First-principles data

Th2SiP (space group R-3m) by PBEsol => ΔH_f -1.07 eV/atom
Na2SrHgSb2 (space group P3m1) by PBEsol => ΔH_f -0.55 eV/atom